First-principles data

Compound	Space group	Functional	net magnetic moment μ [μB/atom]
Hg2LiCsBr6	P-1	r2SCAN+rVV10	0.0